## tetragonal Hf3AuCu2 (space group P4/mmm, tetragonal)
SevenNet-l3i5 (machine-learned potential) results
elastic constant C44: 43.47 GPa
Poisson's ratio (Hill average): 0.409
longitudinal speed of sound in a polycrystal: 3.640 km/s
transverse speed of sound in a polycrystal: 1.425 km/s
elastic Debye temperature: 183.4 K